Simulation summary

LiUFe4P4 (Cmmm) / r2SCAN / volume 13 Å³ per atom
HgIn2PbCl4 (mercury indium lead chloride) (#12) / PBEsol / volume 28 Å³ per atom